Simulation summary

Compound	Space group	Theory	Remark	Formation enthalpy [eV per atom]
intermetallic Au2Cu2SnBi	No. 107	AM05	doubtful: it includes the strain energy of another functional's geometry	0.01